Task: estimate the r2SCAN ΔSCF result for a Zn atom (neighbours O at 1.89, 1.97, 1.97 and 2.05 Å; nearest metal Zn at 2.77 Å) in low-density amorphous InGaZnO4 (5.24 g/cm³) (defect-free, quenched sample 1) (remark: not checked against measurements; a learned potential made the glass).
Answer: Zn 2p core-level binding energy shift relative to the Zn average in the defect-free film 0.12 eV